interstitial N at the coincidence interface of tetragonal MoSi2(110) with O-terminated α-quartz SiO2(0001), one solute atom per 1.59 nm², matched at 9:7 surface cells, rotated by 19°, SiO2 strained by 4.4% and 4% by RPBE (remark: not checked against measurements; an idealized interface, with no sites tried inside the SiO2; the partner has distorted) → energy of the solute at its most stable segregation site minus that at an interstitial site in bulk MoSi₂ -3.66 eV